Within RPBE, Zr at the coincidence interface of Rh(111) with O-terminated α-quartz SiO2(0001) (one solute atom per 0.81 nm², matched at 13:4 surface cells, rotated by 13.9°, SiO2 strained by -1.5% and -1.5%) (remark: not checked against measurements; an idealized interface, with no sites tried inside the SiO2) is found to have a lowest segregation energy, referenced to a substitutional site in bulk Rh (negative values favour segregation) of -3.45 eV.

Within rev-vdW-DF2, the band of the O-H stretch of weakly hydrogen-bonded OH bonded to two Zn (one mode per cell) at the reacting site before the step O-HfCl3* + H2O → O-HfCl2(OH)* + HCl (earlier: HfCl4 binds at O-H and loses Cl as HCl) on a-InGaZnO4 surface at a coverage of 6.9 OH/nm² (1.2 nm² surface cell) (remark: not checked against measurements; one small patch, and a learned potential made the glass; other bonds also changed, which the equation doesn't show) is found to have an infrared intensity I⊥ (per cell, field perpendicular to the surface plane) of 21 km/mol.

the aqueous conversion of [Ti(C2O4)(H2O)4]⁺ (octahedral, doublet, ligand bound by 2 carboxyl O) to [Ti(C2HO4)(OH)(H2O)4]⁺ (octahedral, doublet, ligand bound by 1 carboxyl O, protonated at carboxyl O) (balanced by liquid water; ligand, in any protonation state: oxalate) was studied in r2SCAN-D4/SMD//B3LYP-D4 with no outer waters (remark: not checked against measurements), where its standard Gibbs energy change at 25 °C equals 26.4 kJ mol⁻¹.

Within DD-PBE0 on HSE06 geometries, the F_O-F_O associate in monoclinic ZrO2 (charge +1, spin 1/2, on the O site with 3 Zr at a mean 2.09 Å and the O site with 3 Zr at a mean 2.09 Å, about C1 symmetry, nucleus: Zr with 5 O at 2.11 to 2.20 Å and 2 F at 2.21 Å, with the most spin) (remark: hardly checked against measurements for such a metal; the orbital term is left out, and may be large; the isotropic part lacks core polarization) is found to have a Zr-91 spin-dipolar hyperfine constant A_dip (A∥ = A_iso + 2A_dip) of -14.0 MHz.

Within HSE06-D3(BJ)//r2SCAN+rVV10 with a ωB97M-V cluster correction, the reaction N-Ti(NMe2)3* + NH3 + NH3 → N-Ti(NH2)(NMe2)2* + HNMe2 + NH3 (co-reactant's ligand exchange; following N-H* + Ti(NMe2)4 → N-Ti(NMe2)3* + HNMe2; the grafted Ti is bonded to one NH of the surface) on β-Si3N4(0001) slab with 6.0 NH2 and 6.0 NH surface sites per nm² (cell area 1.50 nm²) (remark: not checked against measurements) is found to have an E_coads of both molecules prior to reaction, negative for binding of -0.64 eV, an E_rxn (non-interacting reactants to non-interacting products) of 0.03 eV, a reaction energy from isolated reactants to adsorbed products (before desorption) of -0.28 eV and a desorption energy of both gaseous products of 0.31 eV.

Within rev-vdW-DF2, gaseous Cd(C6H10NS2)2(py) (C6H10NS2 has SMILES S=C([S-])N1CCCCC1) (from the crystal with space group P21/c, Z = 4 per primitive cell) is found to have a magnitude of the molecular dipole of 2.59 D, a Cd-S bond length (avg.) of 2.635 Å and a Cd-N bond length (avg.) of 2.377 Å.

Within RPBE, an isolated palladium adatom on TiN(111) with NH groups filling all nitrogen sites of the next growth layer (remark: the same calculation in r2SCAN+rVV10 missed its lab check on metal adatoms; an idealized termination) is found to have an adatom adsorption energy, E_ads = E(slab+atom) − E(slab) − E(atom) of -0.524 eV.

the Si2Cl6* → 2 SiCl3* reaction on silicon-terminated Mo3Si(110) carrying a 3.0 nm⁻² PF3 precoverage (supercell area of 1.35 nm²) was studied in optB88-vdW//rev-vdW-DF2 (remark: the same calculation in rev-vdW-DF2 missed its lab check on clean surfaces' barriers; the layer rearranges into a higher form than its reference, and a lower one may exist; only an estimate, as no saddle converged), where its barrier height from the adsorbed reactant to the transition state equals 0.69 eV.

The Sr_Hf-C_O associate in monoclinic HfO2 [P21/c, no. 14] (most stable configuration of each charge state) was studied in HSE06 (remark: not checked against measurements), where its Ω_rel for q = -2 with EF at the valence-band maximum equals 18.6 Å3, its relaxation volume for q = -2, EF at the CBM equals 18.5 Å3, its rate of change of the formation energy with equibiaxial tensile strain in (001), charge -2, Fermi level at the top of the valence band equals -327 meV/% and its dE^f/dε under [100] uniaxial tension, charge state -2, EF = EV equals -110 meV/%.

(10-10) cleavage of TiB2 [P6/mmm, no. 191] (AlB2-type lattice, fracture surfaces ending in B and Ti respectively, their top layers 0.87 Å apart in the bulk) was studied in r²SCAN (remark: r2SCAN probably overstates the clean faces' magnetism), where its energy per unit area to pull the two half-crystals rigidly apart by 1.05 Å equals 5.686 J/m^2, its energy per unit area to pull the two half-crystals rigidly apart by 1.4 Å equals 7.057 J/m^2, its energy per unit area to pull the two half-crystals rigidly apart by 1.9 Å equals 8.275 J/m^2, its energy per unit area to pull the two half-crystals rigidly apart by 2.6 Å equals 9.323 J/m^2, its energy per unit area to pull the two half-crystals rigidly apart by 3.6 Å equals 10.051 J/m^2 and its ideal work of separation (rigid, fully separated) equals 10.376 J/m^2.

Within HSE06, the Ga_Ti-Al_Ti associate in rutile (TiO2) (charge -1, spin 1/2, about C1 symmetry, nucleus: Ti with 6 O at 1.82 to 2.19 Å, 2.19 Å from the atom with the most spin) (remark: this charge is never the stable one) is found to have a principal value of A(⁴⁷Ti) with the smallest magnitude of 2.14 MHz, a principal value of A(⁴⁷Ti) with the second-largest magnitude of 2.44 MHz, a principal titanium-47 hyperfine parameter of greatest magnitude of 2.70 MHz and a core-polarization contribution to the ⁴⁷Ti isotropic hyperfine coupling of -0.79 MHz.

the Si(NH2)3-NH2 + HF reaction in water (Si–N bond breaking, silicon nitride cluster model) (1 supplementary explicit water, [etchant] 1 mol/L, associative route offered as an alternative to the lowest one found) was studied in DLPNO-CCSD(T)/CBS//B3LYP-D4 plus ωB97M-V/SMD solvation (remark: this method missed its lab check; ωB97M-V's Si-N barriers are far below those from measured etch rates), where its free energy of activation ΔG_act (25 °C, max. rise from reactants or any prior minimum) equals 23.2 kJ mol⁻¹.

Within r2SCAN+rVV10, a Cl atom (in Cl5Si2; bonded to Si; accepting an H bond from O) of the adsorbed product of the step O-H* + Si2Cl6 → O-Si(SiCl3)Cl2* + HCl (SiCl3 = trichlorosilyl) on hydroxylated (010) face of beta-Ga2O3 bearing 5.8 terminal and 5.8 bridging OH groups per square nanometer (θ = 0.73 nm⁻²) (remark: the product may have lower forms) is found to have a Cl–Si bond length of 2.32 Å, a H-to-acceptor distance in the hydrogen bond received from oxygen of 2.60 Å and a height relative to the topmost heavy atom of the surface before adsorption of 1.4 Å.

An O atom (bonded to 3 In; 3.40 Å from the defect) at an O vacancy (charge 0; the missing O was bonded to 1 In and 2 Ga; nearest metals Ga at 1.5 Å, In at 1.5 Å, Ga at 2.5 Å, Ga at 3.3 Å and In at 3.4 Å) in indium gallium oxide (amorphous, 1 In per 2 Ga) was studied in HSE06 on r2SCAN geometries (remark: such values missed their lab check; a learned potential made the glass), where its nuclear quadrupole coupling constant C_Q of ¹⁷O equals 5.00 MHz.

Within r²SCAN, an O atom (bonded to 3 In and 1 Ga; 2.48 Å from the defect) at interstitial H (charge -1; as H on metal; nearest metals Ga at 1.7 Å, In at 2.2 Å, Ga at 2.8 Å, Zn at 2.9 Å and In at 3.0 Å) in non-crystalline In–Ga–Zn oxide with [In]:[Ga]:[Zn] = 2:3:1 (remark: not checked against measurements; a learned potential made the glass; usually not the lowest form at this charge; includes a lasting rearrangement of the glass; without the cell's charged background, about 0.2 eV higher per unit of positive charge; with the core hole its sign may differ) is found to have an initial-state ΔBE(O 1s) vs. the O mean in the defect-free film of -0.07 eV and an initial-state O 1s core-level shift (CLS) from the same atom's binding energy in the pristine structure of 0.18 eV.

Within r2SCAN+rVV10, the removal of one surface atom as GeO(g) on Si0.5Ge0.5(100)-p(2×2) buckled dimers + 13.1 O/nm² (adsorbed on the bare surface) (1.23 nm² supercell) (remark: not checked against measurements; a rebuilt layer, which a real surface needn't reach; an upper bound; one random arrangement of the alloy) is found to have a removal energy of the most easily removed site found, with surface species providing any ligands of 5.57 eV.